Calculated properties

Within LAK ΔSCF on r2SCAN geometries, the nearest metal to an H on metal at an O vacancy holding one H (charge -1; with two electrons trapped on metals) in a-InGaZnO4 cooled at a rate of 270 × 10¹² K/s (remark: not checked against measurements; a learned potential made the glass; without the cell's charged background, about 0.2 eV higher per unit of positive charge; most sites may ionize in a larger cell; most sites include a lasting rearrangement of the glass; most sites are probably less stable than at charge +1) is found to have a core-level Zn 2p binding-energy shift (relative to its element's mean in the defect-free film, mean over 9 sites where that is Zn) of 0.23 eV, a core-level Zn 2p binding-energy shift (relative to its element's mean in the defect-free film, lowest of 9 sites where that is Zn) of 0.00 eV and a core-level Zn 2p binding-energy shift (relative to its element's mean in the defect-free film, highest of 9 sites where that is Zn) of 0.67 eV.

Within r²SCAN, an O atom (bonded to 3 Ga; 3.56 Å from the defect) at an O vacancy holding two H (charge +2; as one H on metal and a hydroxyl; the missing O was bonded to 1 In and 2 Ga; nearest metals Ga at 1.8 Å, Ga at 1.9 Å, In at 2.5 Å, Ga at 3.2 Å and Ga at 3.6 Å) in non-crystalline In-Ga oxide of metal composition In:Ga = 1:5 (remark: such values missed their lab check; a learned potential made the glass) is found to have a quadrupole coupling C_Q of ¹⁷O of 5.48 MHz and a field-gradient asymmetry η of 0.46.

Within LAK on r2SCAN geometries, an O atom (bonded to 4 In; 3.29 Å from the defect) at interstitial H (charge -1; as a hydroxyl; nearest metals In at 2.6 Å, In at 2.7 Å, In at 2.7 Å, In at 3.0 Å and In at 3.1 Å) in amorphous oxide with a metal composition of In:Ga:Zn = 4:1:1 (remark: such values missed their lab check; a learned potential made the glass; it may ionize in a larger cell; metals trap two of the electrons, and in HSE06 such forms are almost never as stable as charge +1; the sign means little, as η is near 1) is found to have a quadrupole coupling C_Q of ¹⁷O of 2.21 MHz.

the gas-phase reaction RhCl2 → RhCl + Cl was studied in a collision-limit estimate on CCSD(T)//PBE0-D3(BJ) (remark: not checked against measurements; spin-orbit coupling is treated only roughly; the program warned about an electronic state), where its log10 of an upper bound on the high-pressure rate constant in s⁻¹ (200 °C) equals -17.4, its log10 of an upper bound on the high-pressure rate constant in s⁻¹ (300 °C) equals -11.5 and its log10 of an upper bound on the high-pressure rate constant in s⁻¹ (400 °C) equals -7.3.

An O atom (bonded to 2 Ga and 1 Zn; 2.78 Å from the defect) at an O vacancy holding one H (charge +1; as H on metal; the missing O was bonded to 2 Ga and 1 Zn; nearest metals Ga at 1.7 Å, Zn at 2.0 Å, Ga at 2.5 Å, Zn at 2.9 Å and Ga at 3.1 Å) in non-crystalline Ga-Zn oxide of metal composition Ga:Zn = 2:1 was studied in LAK on r2SCAN geometries (remark: such values missed their lab check; a learned potential made the glass; includes a lasting rearrangement of the glass), where its quadrupole coupling C_Q of ¹⁷O equals 4.87 MHz.

An unsupported 3.1-nm-thick nanosheet with (0001) faces, made of Pd2Al3 (space group P-3m1, trigonal) (30 atomic layers, both faces Al-terminated and cut 1.02 Å above the next Pd layer, 300 K, current along [1-100]) was studied in RPBE on rescaled r2SCAN geometries (remark: not checked against measurements), where its ballistic conductance per width (Fermi level shifted by -0.2 eV) equals 22.8 G₀/nm, its ballistic conductance per width (Fermi level shifted by -0.1 eV) equals 23.0 G₀/nm, its ballistic conductance per width (Fermi level shifted by +0.1 eV) equals 20.2 G₀/nm and its ballistic conductance per width (Fermi level shifted by +0.2 eV) equals 20.1 G₀/nm.

Zn2SnO4 (P4122) doped to 1.5×10²¹ cm⁻³ with Ga on the Zn sublattice (6.25% of sites) (periodic array of neutral dopants, site beside 6 O, at the undoped r2SCAN lattice, site symmetry 2, no spin-orbit coupling) was studied in HSE06 on r2SCAN geometries (remark: not checked against measurements; another form is close in energy, and other methods may prefer it), where its number of free electrons per dopant equals 1.

Within RPBE, In in place of Cu at the Σ = 5 (310) symmetric tilt grain boundary (tilt axis [001]) in θ-CuAl2 (one solute atom per 0.91 nm²) (remark: not checked against measurements) is found to have a segregation energy from a substitutional site in bulk CuAl2 (negative if bound) (most stable site) of -0.23 eV.

silicon nitride (space group P31c, trigonal) (α-Si3N4-type structure, in shear on (11-20) along [0001], other stresses relaxed) was studied in r²SCAN (remark: the indices depend on the axes' setting, which may be turned 180° about c from the usual one), where its volume change (at 21% shear strain) equals -0.9 %, its volume change (at 24.5% shear strain) equals -1.3 %, its volume change (at 28% shear strain) equals -1.7 %, its volume change (at 29.8% shear strain) equals -2.1 %, its volume change (at 30.6% shear strain) equals -2.8 % and its volume change (at 31.5% shear strain) equals -2.8 %.

Within DFT-LDA, a bilayer of H-MoSeTe (Se-Mo-Te from the bottom) in AbA AcA stacking (sites lettered from the bottom, anions in capitals) (remark: not checked against measurements) is found to have an energy relative to AbA BaB stacking of 90.88 meV per unit cell, an interlayer spacing between the facing atomic planes of 3.900 Å and an electrostatic potential step (vacuum above minus below) of 1299.0 mV.

A surface Zn atom (bonded to 2 F and O, and to Cl of the adsorbate; 1.2 Å below the adsorbate-free surface's top heavy atom) beside reacted TaCl5 (split into Cl4Ta (on F, O and Zn) and Cl (on Zn)) on fluorinated wurtzite ZnO(10-10) slab, 11.9 F per nm² (coverage 0.75 per nm²) was studied in r2SCAN+rVV10 (remark: the surface is metastable, as it has a lower form; other products may be lower), where its shortest bond length Zn-F equals 1.90 Å, its longest bond length Zn-F equals 1.94 Å, its bond length Zn-O equals 1.93 Å and its bond length Zn-Cl (to the adsorbate) equals 2.35 Å.

Within rev-vdW-DF2, dissociation of adsorbed CH3OH into adsorbed CH3 and OH on Rh(211) with 1.7 cyclopentadienyl (Cp) per nm² already adsorbed (1.78 nm² cell) (remark: this method missed its lab check on clean surfaces' barriers; the layer rearranges into a higher form than its reference, and a lower one may exist; the search may have missed a lower arrangement of the layer) is found to have an activation barrier from the adsorbed reactant of 1.61 eV, a reverse activation barrier from the separately adsorbed products of 2.54 eV and an energy of the transition state relative to the gas-phase reactant of 0.91 eV.

An ordered monolayer of the carboxylic acid C19H38O2 (R-COOH → RCOO* + ½ H2, R = octadecyl) on bare (0001) surface of θ-TaN ending in an Ta layer (5.38 molecules per nm², 2 per cell) was studied in rev-vdW-DF2 (remark: a carboxylate has bent over, and binds through its carbon too), where its number of gauche bonds in the tails equals 0 per cell, its mean number of bonds to the surface equals 3.5 per molecule, its mean bond length from the molecule's O to the surface's Ta equals 2.04 Å and its mean bond length from the molecule's C to the surface's Ta equals 2.44 Å.

A defect pair of boron-site silicon and nitrogen-site carbon in cubic boron nitride (charge 0, atom: C with 3 B at 1.55 Å and 1 Si at 1.69 Å, part of the defect) was studied in r2SCAN ΔSCF (remark: such values missed their lab check), where its core-level C 1s binding-energy shift (relative to C on N's site at charge -1) equals 1.11 eV, its initial-state part of the C 1s shift (relative to C on N's site at charge -1) equals 1.16 eV and its final-state (screening) part of the C 1s shift (relative to C on N's site at charge -1) equals -0.05 eV.

An O atom (bonded to 2 In and 2 Zn; 3.29 Å from the defect) at interstitial H (charge +1; as a hydroxyl; nearest metals Zn at 2.3 Å, Zn at 2.5 Å, Zn at 2.5 Å, Zn at 2.6 Å and Ga at 2.8 Å) in amorphous oxide with a metal composition of In:Ga:Zn = 2:1:3 was studied in r²SCAN (remark: not checked against measurements; a learned potential made the glass; without the cell's charged background, about 0.2 eV higher per unit of positive charge; with the core hole its sign may differ), where its initial-state O 1s binding-energy shift (relative to its element's mean in the defect-free film) equals 0.06 eV and its initial-state O 1s binding-energy shift (relative to the same atom without the defect) equals 0.18 eV.

A surface C atom (bonded to 3 H, and to F of the adsorbate; 3.1 Å above the adsorbate-free surface's top heavy atom) beside reacted XeF2 (split into Xe (with no bond to the surface), CH3F (with CH3 from the slab, with no bond to the surface) and F (on Si)) on fully CH3-functionalized Si(111), one CH3 per top-layer atom (coverage 0.87 per nm²) was studied in r2SCAN+rVV10 (remark: other products may be lower), where its bond length C-H equals 1.09 Å and its bond length C-F (to the adsorbate) equals 1.39 Å.

Within r2SCAN on r2SCAN+rVV10 geometries, a Cl atom (in AlCl2; bonded to Al, and to Ga of the surface; accepting an H bond from O) of the adsorbed product of the step O-H* + AlCl3 → O-AlCl2* + HCl on hydroxylated (010) face of beta-Ga2O3 bearing 5.8 terminal and 5.8 bridging OH groups per square nanometer (coverage 0.73 per nm²) (remark: the product may have lower forms) is found to have a Bader charge of Cl (ground state) of -0.76 e, a Bader charge of Cl (with the core hole, counting its charge) of -0.01 e and an adsorbate's gain of Bader electrons with the core hole (which overstates the charge transfer) of 0.21.

the polar Pca2₁ phase of ZrO2 with 6.25 cat.% La and Cl on 3.12% of anion sites (stress-free, one quasi-random Zr30La2O62Cl2 cell) was studied in r2SCAN+rVV10, where its effective coordination number of Cl equals 3.2 and its mean bond length of Cl equals 2.543 Å.

Within PBEsol ΔSCF on r2SCAN+rVV10 geometries, a C atom (bonded to 3 H and Si; one of 3 alike) of intact adsorbed SiMe3Cl on clean GaN(10-10) (coverage 1.01 per nm²) (remark: its lab check passed, but had no case like this; at best metastable, as a reacted form is lower) is found to have a core-level C 1s binding energy (from the vacuum level of the adsorbate-free surface, calibrated to one measured line) of 289.66 eV.

the reaction H2* → 2 H* on Ir(211) precovered with 14.6 F per nm² (1.09 nm² cell) was studied in RPBE//rev-vdW-DF2 (remark: the layer has a lower arrangement that the search missed; the layer rearranges into a higher form than its reference, and a lower one may exist; getting through the layer probably has a higher barrier), where its activation barrier from the adsorbed reactant equals 0.64 eV and its energy of the transition state relative to the gas-phase reactant equals 0.64 eV.

The band of the symmetric C-H stretch of CH3 bonded to N (one mode per cell) at the reacting site after the step O-H* + (O)2Hf(NEtMe)2* → (O)3Hf(NEtMe)* + HNEtMe (earlier: Hf(NEtMe)4 binds at O-H and loses NEtMe as HNEtMe, then the grafted group loses NEtMe as HNEtMe to another O-H) on amorphous SiO2 with 4.1 OH per nm² (1.5 nm² cell) was studied in rev-vdW-DF2 (remark: not checked against measurements; one small patch, and a learned potential made the glass; the product may have lower forms), where its infrared intensity (per cell, field normal to the surface) equals 49 km/mol.

A defect pair of a phosphorus monovacancy and gallium-site magnesium in cubic gallium phosphide (charge -1, spin 1/2, about Cs symmetry, nucleus: Ga with 4 P at 2.35 to 2.36 Å, 3.95 Å from the atom with the most spin, mean of 2 alike) was studied in HSE (remark: the isotropic part lacks core polarization), where its isotropic ⁶⁹Ga hyperfine coupling a equals 118 MHz and its axial ⁶⁹Ga hyperfine coupling b (A∥ = a + 2b) equals 6.18 MHz.

An N atom (bonded to 3 Si at 1.71 to 1.73 Å; 3.4 Å from the defect's centre; 1.9 Å into the amorphous Si4O5N2 from the interface) at an N dangling bond (backed by two Si) with added F (charge 0; 5.0 Å into the amorphous Si4O5N2 from the interface) in a stack of Si4O5N2/Si(001) was studied in HSE06 ΔSCF (remark: atoms' shifts narrowly missed their lab check; one small model of the interface), where its core-level N 1s binding-energy shift (relative to the mean line inside the amorphous Si4O5N2 without the defect) equals 0.05 eV.

Within r2SCAN+rVV10, Ir on Ga's site in GaAlSb2 (space group P-4m2) (an ordered alloy) is found to have a distance from the Ir atom to its nearest neighbour, Sb (charge +1) of 2.56 Å and a displacement of the Ir atom from the lattice site (charge +1) of 0.03 Å.